DFT results

Compound; Symmetry; Functional; Refractive index at long wavelengths; Electronic permittivity; Refractive index at 589 nm; Birefringence at long wavelengths; Birefringence at 589 nm; Abbe number
trirutile nickel antimonate; -; r2SCAN+U shifted to the HSE06 gap; 1.99; 3.98; 2.04; 0.089; 0.085; 28
Li2SrBr4; C2/m; r2SCAN+rVV10 shifted to the HSE06 gap; 1.70; 2.89; 1.73; 0.022; 0.023; 37